Simulation summary

| Compound | System | Theory | Remark | Result |
|---|---|---|---|---|
| clean (101̄0) surface of wurtzite ZnO | surface Zn atom (bonded to 3 O, and to N of the adsorbate; 0.1 Å above the adsorbate-free surface's top heavy atom; one of 2 alike) beside the adsorbed product of the step Hf(NEtMe)4 → Hf(NEtMe)3* + NEtMe*, 0.75 nm⁻² coverage | r²SCAN+rVV10 | the product may have lower forms | minimum bond distance r_min(Zn–O) 1.94 angstrom; length of the longest zinc–oxygen bond 2.03 angstrom; d(Zn–N_ads) 2.05 angstrom |
| bare a-InGaZnO₄ | surface Zn atom (bonded to 3 O, and to O of the adsorbate; 1.5 Å below the adsorbate-free surface's top heavy atom) beside reacted H2O2 (split into HO2 (on Zn) and H (on O)), 0.86 nm⁻² coverage | r²SCAN+rVV10 | one small patch, and a learned potential made the glass; other products may be lower | minimum bond distance r_min(Zn–O) 1.89 angstrom; length of the longest zinc–oxygen bond 2.08 angstrom; d(Zn–O_ads) 1.94 angstrom |